Computed values

At the PET-OMat-S (machine-learned potential) level, trigonal Zr₃NbAl₂C₂ (P3m1, #156) shows a bulk modulus of 129 GPa.

According to HSE06 hybrid DFT, rhombohedral Bi₂CrInO₆ (R3, #146) has a lowest optical phonon at the zone centre (negative if imaginary) of 78.28 cm⁻¹.

At the DFT (PBEsol) level, orthorhombic YSc₄AlN₆ (Pmmm, #47) shows a formation energy of -1.8 eV/atom.

At the r2SCAN meta-GGA level, tetragonal Cu₂HgO₄ (I4₁/amd, #141) shows a density of 7.462 g/cm³, a mean distance to the nearest neighbour of 1.888 Å, a lattice constant a of 5.451 Å and a mean distance from the Hg site to its 4 nearest neighbours of 2.235 Å.

At the MS-PBEl level, chalcopyrite CuBSe₂ (I4̄2d, #122) shows a volume of 17 Å³/atom.

At the r2SCAN meta-GGA level, Li2GeS3 (Cc) shows a volume of 20 Å³/atom.

According to DFT (PBEsol), NaAsS2 (Pm) (remark: without LO-TO splitting) has a highest zone-center phonon frequency of 409 cm-1.

According to PET-MAD-S 1.6 (machine-learned potential), monoclinic Ta₂W₂Ru (C2/m, #12) has a bulk modulus of 214 GPa.

According to DFT (PBEsol), tetragonal PdNi₃Si₂ (P4mm, #99) has a density of states within about 0.2 eV of the Fermi level of 0.156 states/eV per atom, a shear modulus (Hill average) of 66.17 GPa, a Young's modulus (Hill average) of 179.4 GPa, an elastic constant C11 of 252.0 GPa, an elastic constant C12 of 193.0 GPa and an elastic constant C13 of 152.3 GPa.

According to r2SCAN meta-GGA, orthorhombic HfZr₂N (Immm, #71) has a lowest optical phonon at the zone centre (negative if imaginary) of 122.5 cm⁻¹.

According to DFT (PBEsol), SrAuSb (P-6m2) (-1.6% uniaxial strain along [11-20]) has a density of states within about 0.2 eV of the Fermi level of 0.218 states/eV per atom, an energy relative to the unstrained cell of 2.306 meV/atom and a uniaxial stress, positive in tension of -1.517 GPa.

At the DFT (PBEsol) level, hexagonal HfZrTiN₃ (P6₃mc, #186) shows a lowest optical phonon at the zone centre (negative if imaginary) of 62.85 cm⁻¹, a resistivity from phonons at 300 K (in the basal plane) of 35.58 μΩ cm, a resistivity from phonons at 300 K (along c) of 9.099 μΩ cm, an electron-phonon coupling constant λ of 0.385 and an electrons' mean free path at 300 K of 7.714 nm.

According to r²SCAN+D3(BJ), tetragonal V₈TeSe₃ (I4mm, #107) has a volume of 16 Å³/atom.

At the r2SCAN meta-GGA level, tetragonal AuCu₆Zn (P4/mmm, #123) shows a density of states within about 0.2 eV of the Fermi level of 0.251 states/eV per atom.

According to HSE06 hybrid DFT, rhombohedral HgGa₄P₄Te (R3m, #160) has a computed band gap of 0.4 eV.

According to DFT (PBEsol), hexagonal MnAu₅ (P6̄2m, #189) (strained +6.75% in shear between [0001] and [11̄00]) has a net magnetic moment of 0.7 μB/atom.